Computed values

Task: estimate the DFT (r2SCAN) result for orthorhombic Al<sub>2</sub>Ti<sub>2</sub>Ag<sub>3</sub>Co in C222, #21 (remark: doubtful: the cell and its end members may not have kept one structure).
Answer: mixing enthalpy with respect to C222 CoAg<sub>3</sub>Al<sub>4</sub> and C222 CoAg<sub>3</sub>Ti<sub>4</sub> -80.38 meV/atom